First-principles data

WC-type NbN [P-6m2], (11-20) facet, 8.8 Å slab / DFT-LDA / work function 4.33 eV; vs observed: NbN (phase not stated): work function 3.92 eV
tetragonal WSi2 [I4/mmm], (001) surface, 3.9 Å film / GGA-PBE / work function 4.51 eV; vs observed: WSi2 (I4/mmm): work function 4.62 eV